First-principles data

## C (space group Fd-3m), N on C's site next to O on C's site, charge -1, atom: N with 3 C at 1.44 to 1.46 Å, part of the defect
PBEsol ΔSCF on r2SCAN geometries results
remark: such values missed their lab check
N 1s XPS chemical shift vs. N on the C site (q = +1): -4.99 eV

## α-TeO2 (space group P41212), As incorporated on the Te sublattice (As(Te))
DFT (r2SCAN) results
Q_Bader(As), q = +1: 2.76 e
Q_Bader(As), q = -1: 1.87 e

## phenol adsorbed on bare Mo(110), molecular adsorbate, areal density 0.89 nm⁻²
vdW-DF2 results
remark: the same calculation in r2SCAN+rVV10 missed its lab check
adsorption energy, negative when adsorption is favourable: -0.95 eV

## an O vacancy in amorphous In-Zn oxide (In:Zn = 1:2), 156-atom sample no. 5
HSE06 (relaxed in HSE06) results
remark: a learned potential made the glass; not checked against measurements; the RPA puts such levels lower in energy
EC − ε(+2/0) with each charge state at its lowest-energy site: -0.15 eV

## diamond cubic Si (space group Fd-3m), Zn on Si's site, charge 0, spin 1, about C3v symmetry, nucleus: Si with 3 Si at 2.33 to 2.35 Å and 1 Zn at 2.45 Å, 2.45 Å from the atom with the most spin, mean of 3 alike
PBEsol on HSE06 geometries results
remark: the ground state is unsure; sensitive to the k-mesh; the isotropic part lacks core polarization
isotropic ²⁹Si hyperfine parameter A_iso: -27.9 MHz
²⁹Si anisotropic hyperfine parameter b (with A∥ = a + 2b): -9.72 MHz

## W substituting for Zr at the 180° domain wall on (010) in ferroelectric orthorhombic (Pca2_1) ZrO2, defect of charge +2 at (0, 0, 0) in paraelectric parent coordinates, one per 54 Å² of Pbca-like wall, tetragonal pattern inverted, polar layers unshifted, oxygen traversing the cation plane as the wall advances
r2SCAN+rVV10 results
remark: not checked against measurements
domain-wall motion barrier without the defect, for the same wall area: 0.656 eV

## TaN (space group P-6m2), Si on N's site, rich limits set by the pure elements or spontaneous vacancies, ignoring other compounds
PBEsol on r2SCAN geometries results
remark: not checked against measurements; may not be converged with the cell's size
solution energy of Si under Ta-rich conditions, relative to bulk Si: 3.38 eV
solution energy of Si under N-rich conditions, relative to bulk Si: 6.05 eV

## the fcc Rh(111) / 12.4 H atoms per nm² / fcc Rh(111) junction, listed from the bottom up, close-packed rows parallel, the two leads aligned
DFT (r2SCAN) results
remark: an idealized interface
Q_Bader/A of the H: -1.2 e/nm²

## clean Pt(111) vs. amorphous SiO2 with 4.1 OH/nm², initial uptake of MoCl5 after the inhibitor acetylacetone (enol) (100 Pa; a layer with a one-molecule gap in each cell wherever it stays), precursor pressure of 10 Pa
transition-state theory on optB88-vdW//r2SCAN+rVV10 (no better than guessing on published processes) results
remark: r2SCAN+rVV10 missed its lab check on sticking probabilities; first steps on ideal surfaces, not a film's selectivity; one patch of a glass that a learned potential made; the slab has a lower form; this approach missed its lab check on selectivity; uptake on Pt(111) may be too high; uptake on SiO2 may be too low
log10[uptake rate on Pt(111) / uptake rate on SiO2] at 250 °C: 0.0

## gaseous Si(allyl)F2, name: (allyl)difluorosilicon
ωB97M-V//ωB97X-D3(BJ) results
remark: not checked against measurements
AEA with rearrangement upon electron attachment: 1.66 eV

## gaseous Hf(OMe)4(CO), name: carbonyltetramethoxohafnium
ωB97M-V//ωB97X-D3(BJ) results
E(cation//cation) − E(cation//neutral): -0.88 eV

## anation of [Ga(H2O)6]³⁺ by C4H4NO2⁻ in aqueous medium to yield [Ga(C4H5NO2)(OH)(H2O)4]²⁺ and H2O, ligand, in any protonation state: succinimidate
r2SCAN-D4/SMD//B3LYP-D4 with no outer waters results
remark: the same calculation in ωB97M-V/SMD missed its lab check; the method's mean absolute error on like measurements is 8.8 log units
log10 K_assoc at T = 25 °C: 15.6

## Al-doped m-Hf0.5Zr0.5O2 (P21/c), 6.25 cat% Al, with 1.56% compensating O vacancies, in-plane lattice fixed to the polar phase's (111) plane at +1% biaxial strain, most stable orientation of this phase, one Hf15Zr15Al2O63 special quasirandom structure
r2SCAN+rVV10 results
remark: the monoclinic phase is strongly distorted
ECN(Al): 5.1
mean bond length around Al: 1.912 Å
ECN(Hf): 6.2
mean bond length around Hf: 2.114 Å
ECN(Zr): 6.0
mean bond length around Zr: 2.121 Å

## gas-phase dissociative electron attachment e⁻ + GeMe2F → GeMeF + CH3⁻
CCSD(T)//ωB97X-D3(BJ) results
remark: not checked against measurements
thermochemical threshold Eth(0 K): 1.57 eV

## adsorbed gold cluster of 2 atoms on single-layer WS2, lowest-energy structure found, unreacted with the surface
r2SCAN+rVV10 results
remark: this method missed its lab check
energy gain per atom on clustering of isolated adatoms (positive if clustering is favourable): 1.01 eV
binding energy of one atom to the rest of the adsorbed cluster, relative to an isolated adatom (positive if bound): 2.02 eV
energy per atom relative to the bulk metal: 1.84 eV
average binding energy per atom of the supported cluster, free-atom reference (positive = bound): 1.98 eV

## the reaction NH* + O* → OH* + N* on Ru(10-11)
RPBE//rev-vdW-DF2 results
remark: not checked against measurements
reaction energy for separately adsorbed reactants and products: 0.58 eV

## neutral complex [Nb(C6H6O7)(OH)3] in water, octahedral, singlet, ligand bound by 1 alcohol O and 2 carboxyl O, protonated at carboxyl O ×2; ligand, in any protonation state: citrate
ωB97M-V/SMD//B3LYP-D4 with 12 explicit outer waters results
net intrinsic atomic orbital charge of the outer-sphere water molecules: 0.21 e

## ZrSiO4 (space group I41/amd), interstitial Na, in the growth that favours it most, with chemical potentials relative to the elements of -0.78 eV for Na
r2SCAN with HSE06 band edges results
remark: a lower state may be missing; not checked against measurements
energy of formation for net charge +1 with the electron chemical potential at the VBM: -1.54 eV
energy of formation for net charge 0 with the electron chemical potential at the VBM: 4.08 eV
formation energy ΔEf with the Fermi level at the center of the bandgap: 1.69 eV

## anatase TiO2 co-doped with 4 Al and 4 Sb on Ti sites per 8 formula units, most stable of the configurations tested, unstressed P2/c structure, axes as in ideal anatase with a ≤ b, single-domain constant-strain values at 0 K
r2SCAN+rVV10 with PBEsol's Born charges and ε∞ results
remark: this method missed its lab check
relative permittivity εr in the b direction from the D–E chord between ±1 MV/cm: 9.23
induced dielectric polarization P_ind (E ∥ b, 1 MV/cm): 0.73 μC cm⁻²
ESD at 1 MV/cm along b: 0.37 J/cm³

## amorphous InGaZnO4 (cooled at 270 K/ps), metal with a share of the trapped electrons at interstitial H (charge -1; with two electrons trapped on metals)
r2SCAN ΔSCF results
remark: not checked against measurements; a learned potential made the glass; some sites include a lasting rearrangement of the glass; most sites are probably less stable than at charge +1
1σ spread of the Ga 2p core-level binding-energy shift over 8 sites where that atom is Ga: 0.26 eV

## Al-rich (1 0 0) antiphase boundary with displacement vector 1/2[1 -1 1] in CsCl-type IrAl
LAK + Landauer transport results
remark: the same calculation in r2SCAN missed its lab check on pure metals' clean boundaries
area-normalized resistance: 2.71 fΩ m²
mean electron reflection probability: 44.1 %
Landauer conductance divided by cross-sectional area: 0.1631 ×10¹⁵ S/m²

## Ag (space group Fm-3m), Zn on a lattice site (Zn(Ag))
DFT (r2SCAN) results
defect relaxation volume (216-site supercell): -3.3 Å3
separation between the defect atom and its nearest Ag neighbour: 2.87 Å
net atomic charge of the Zn defect atom from Bader analysis: 0.32 e

## CH3NCHO adsorbed on Cu(111)
optB88-vdW//rev-vdW-DF2 results
remark: the same calculation in rev-vdW-DF2 missed its lab check
formation energy referenced to gas-phase CH4, NH3, H2O and H2: 2.06 eV

## polar orthorhombic Hf0.5Zr0.5O2 (space group Pca2₁), (001) film, in-plane biaxial strain -3%, a single quasi-random Hf16Zr16O64 configuration, best (lowest) unconstrained path found for reversing P in 32 f.u.
DFT-LDA results
remark: not checked against measurements; the path passes a structure below both polar states
energy barrier for polarization reversal: 28.2 meV per formula unit